Simulation summary

HSE06 predicts that BaCuO2 (space group P4/mmm) has a smallest principal electron effective mass of 0.34 m_0, a conduction-band effective mass along the heaviest axis of 0.41 m_0, a m*$_{DOS}$ (electrons) of 0.39 m_0, a conduction band effective density of states N$_c$ at 300 K of 6e+18 cm^-3, a hole effective mass m$_p$* of 0.69 m_0 and a minimum hole effective mass over all directions of 0.46 m_0.